crystal, system, method, remark, "integrated IR absorption intensity per cell, polarised along the surface normal [km/mol]"
"SiO2(101) (α-cristobalite, 4.9 single silanols/nm²)", "band of the O-H stretch of weakly hydrogen-bonded OH bonded to Si (one mode per cell) at the reacting site after the step O-H* + SiMe3(NC4H8) → O-SiMe2(NC4H8)* + CH4, 1.6 nm² cell", rev-vdW-DF2, not checked against measurements; the product may have lower forms, 5.6
β-Si3N4(0001) with 6.0 NH2/nm² and 6.0 NH/nm², "band of the antisymmetric Si-N stretch of NH bonded to two Si (one mode per cell) at the reacting site after the step Ru(dmbd)(CO)3 → Ru(dmbd)(CO)2* + CO (dmbd = 2,3-dimethylbutadiene), 1.5 nm² cell", DFT (PBEsol), not checked against measurements; the product may have lower forms, 0.0
"hydroxylated monoclinic HfO2(-111), with 2.3 terminal OH and 2.3 bridging OH per nm²", "band of the Mo-C stretch of C bonded to Mo and O (the higher in wavenumber of 2 such; one mode per cell) at the reacting site after the step Mo(CO)6 → Mo(CO)5* + CO, 1.3 nm² cell", DFT (PBEsol), not checked against measurements; the product may have lower forms, 2.1
"NH2/H-terminated Si(100)-(2×1) (one of each per dimer, all NH2 on the same side of the dimer row)", "band of the symmetric C-H stretch of CH3 bonded to N (3 modes per cell) at the reacting site after the step N-H* + Hf(NEtMe)4 → N-Hf(NEtMe)3* + HNEtMe, 1.2 nm² cell", r2SCAN+rVV10, not checked against measurements; the product may have lower forms, 98